formula; symmetry; system; method; remark; result
HfTi2SiO8; Pm; fluorine substituting for oxygen (site 8 of 8), 6.25% F; GGA-PBEsol; -; "M_tot per cell 0.988 μ_B; max. atomic spin moment ms 0.301 μ_B"
Ta2W2Mo; Fmm2; -; PET-MAD-S 1.6 (machine-learned potential); -; atomic volume 17 Å3/atom
Hf2Ti2C3N; R-3m; neutral missing titanium atom, 32-atom cell; GGA-PBEsol; doubtful; near-Fermi-level density of states (DOS, window half-width ≈ 0.4 eV) 0.267 states/eV per atom
aluminum nitride; -; neutral aluminum interstitial, under +1% of biaxial strain in the (0001) plane, 36-atom cell, Al-rich; MACE-MPA-0 (machine-learned potential); -; defect formation energy 7.1 eV
In2SbBi; P4mm; ultrathin sheet, 1 layer; rVV10; doubtful; near-Fermi-level density of states (DOS, window half-width ≈ 0.2 eV) 0.363 states/eV per atom
MgCd3Zn2O6; P3m1; -; r²SCAN; -; ΔHf -1.6 eV atom⁻¹
B2CTe; P3m1; -; rev-vdW-DF2; -; "near-Fermi-level density of states (DOS, window half-width ≈ 0.2 eV) 0.253 states/eV per atom; average Fermi velocity 6.123 10⁵ m/s"
Na4ZrCO6; C2; (100) surface, 14.0 Å film; PET-MAD-S 1.6 (machine-learned potential); -; surface energy per unit area 0.6 J/m^2
aluminum; -; neutral carbon in an interstitial position, 36-atom cell, from the pure elements; r²SCAN; doubtful; defect formation energy 1.3 eV
HfZrTiN3(010) slab; Imm2; 6.7 Å film; GGA-PBE; doubtful: it includes the strain energy of another functional's geometry; surface energy per unit area 1.4 J/m^2
cobalt disilicide; -; thin (110)-oriented layer, about 9 Å thick, with W for the outermost Si; r²SCAN; -; magnetic moment per atom 0.2 μB per atom
MnFeGe2(001) slab; P21; 9.4 Å film; GGA-PBE; -; surface energy per unit area 1.4 J/m^2